DFT results

germanium monosulfide (GeS), two-dimensional (2D) nanosheet, uniaxially strained by +1.5% along a shortest lattice vector
functional: revPBE+SOC
E_vac − E_CBM: 3.20 eV

SnGeSb₄Te₈, two-dimensional (2D) nanosheet
functional: DFT-PBE
E_vac − E_CBM: 4.24 eV

InScSe₂Te, two-dimensional (2D) nanosheet
functional: revPBE
remark: doubtful
E_vac − E_CBM: 4.62 eV

SnSe, sheet
functional: PW91
E_vac − E_CBM: 3.67 eV

GeSb₂S₄, two-dimensional (2D) nanosheet, in-plane strain: +0.5%, biaxial
functional: HSE06@PBE
remark: doubtful
E_vac − E_CBM: 5.77 eV

Sb2Se3, sheet
functional: PBE+D3(BJ)
E_vac − E_CBM: 4.79 eV

germanium selenide (GeSe), two-dimensional (2D) nanosheet, in-plane strain: +1.6%, biaxial
functional: DFT-PBE
E_vac − E_CBM: 3.69 eV

W2MoS3Se3, sheet, -1.2% uniaxial strain in its plane, at right angles to a shortest lattice vector
functional: HSE06@PBE
remark: doubtful
E_vac − E_CBM: 3.13 eV

Sn₂GeMgO₄, two-dimensional (2D) nanosheet, uniaxially strained by +1.6% along a shortest lattice vector
functional: HSE06@PBE
remark: doubtful
E_vac − E_CBM: 1.98 eV

SnGeSSe₃, two-dimensional (2D) nanosheet
functional: DFT-PBEsol
remark: doubtful
E_vac − E_CBM: 5.64 eV

ordered GaSe₀.₅S₀.₅, two-dimensional (2D) nanosheet
functional: DFT-r2SCAN
remark: doubtful
E_vac − E_CBM: 3.74 eV

Sn₄N₄Cl₃Br, two-dimensional (2D) nanosheet
functional: DFT-PBE
remark: doubtful
E_vac − E_CBM: 4.90 eV

Sn₃S₄Se₂, two-dimensional (2D) nanosheet
functional: DFT-PBEsol
E_vac − E_CBM: 5.21 eV

GaCrS₂Cl₂, two-dimensional (2D) nanosheet
functional: PBEsol+U
remark: doubtful
E_vac − E_CBM: 6.04 eV

NiClI, two-dimensional (2D) nanosheet
functional: DFT-PBE
remark: doubtful
E_vac − E_CBM: 5.73 eV

HfS3, sheet, on the lattice of TiS3
functional: HSEsol
remark: doubtful: the step to a band edge, which was taken from another method's bands, may not hold here
E_vac − E_CBM: 4.88 eV

chromium germanium telluride (CrGeTe₃), two-dimensional (2D) nanosheet, in-plane strain: +1.2%, biaxial
functional: DFT-PBE
E_vac − E_CBM: 4.60 eV

Bi₂SnTe₄, two-dimensional (2D) nanosheet
functional: HSE03
E_vac − E_CBM: 4.28 eV

SnGeBi₄Te₈, two-dimensional (2D) nanosheet, uniaxially strained in-plane by +3%, normal to a shortest lattice vector
functional: DFT-PBE
E_vac − E_CBM: 4.53 eV

Pb2SSe, sheet
functional: DFT-r2SCAN
remark: doubtful
E_vac − E_CBM: 2.67 eV

SnSSe, two-dimensional (2D) nanosheet, in-plane strain: -0.8%, biaxial
functional: r²SCAN+rVV10
remark: doubtful
E_vac − E_CBM: 5.29 eV

lead selenide (PbSe), two-dimensional (2D) nanosheet
functional: DFT-PBEsol
remark: doubtful
E_vac − E_CBM: 4.33 eV

tellurium monoiodide (TeI), two-dimensional (2D) nanosheet, in-plane strain: +0.75%, biaxial
functional: PBE+D3
E_vac − E_CBM: 4.33 eV

WSeTe, two-dimensional (2D) nanosheet, in-plane strain: +2.4%, biaxial
functional: WC
E_vac − E_CBM: 3.87 eV

PTeAsSe2, sheet
functional: DFT-HSE06
remark: doubtful: the step to a band edge, which was taken from another method's bands, may not hold here
E_vac − E_CBM: 4.53 eV

Sn₂TiZrS₈, two-dimensional (2D) nanosheet, in-plane strain: +1.5%, biaxial
functional: DFT-r2SCAN
E_vac − E_CBM: 5.83 eV

CoCrCl6, sheet, on the lattice of TiCrCl6
functional: DFT-PBE
E_vac − E_CBM: 5.32 eV

gallium telluride (GaTe), two-dimensional (2D) nanosheet
functional: PW91
E_vac − E_CBM: 3.92 eV

InGaSe2, sheet, +2% uniaxial strain along a shortest lattice vector
functional: revPBE
remark: doubtful
E_vac − E_CBM: 4.63 eV

GeSb₂Se₂Te₂, two-dimensional (2D) nanosheet, in-plane strain: +0.75%, biaxial
functional: HSE06@PBE
remark: doubtful: the step to a band edge, which was taken from another method's bands, may not hold here
E_vac − E_CBM: 5.13 eV

ordered Sn₀.₅Ge₀.₅Se, two-dimensional (2D) nanosheet, in-plane strain: +3.6%, biaxial
functional: HSEsol
E_vac − E_CBM: 3.84 eV

CdSc2Se4, sheet
functional: DFT-PBE
E_vac − E_CBM: 4.08 eV